Calculated properties

crystal  system  theory  remark  lower bound on log10 of the ratio of the uptake rate on bare Si to that on Si3N4 at 400 °C  lower bound on log10 of the ratio of the uptake rate on bare Si to that on Si3N4 at 500 °C  lower bound on log10 of the ratio of the uptake rate on bare Si to that on Si3N4 at 600 °C  upper limit of the log10 uptake rate ratio, bare Si vs. Si3N4, at 400 °C  upper limit of the log10 uptake rate ratio, bare Si vs. Si3N4, at 500 °C  upper limit of the log10 uptake rate ratio, bare Si vs. Si3N4, at 600 °C
bare Si(100), with buckled dimers (p(2×2)) versus amorphous Si3N4 with 4.3 NH2 and 4.3 NH per nm²  initial uptake of PH3 with no inhibitor, precursor at 10 Pa  transition-state theory on optB88-vdW//r2SCAN+rVV10 (no better than guessing on published processes)  r2SCAN+rVV10 missed its lab check on sticking probabilities; first steps on ideal surfaces, not a film's selectivity; one patch of a glass that a learned potential made; the limits are for a further step that takes 1 s or no time; the slab has a lower form; this approach missed its lab check on selectivity; uptake on Si3N4 may be too low; uptake on bare Si may be too low  8.0  5.4  3.5  16.6  16.4  15.2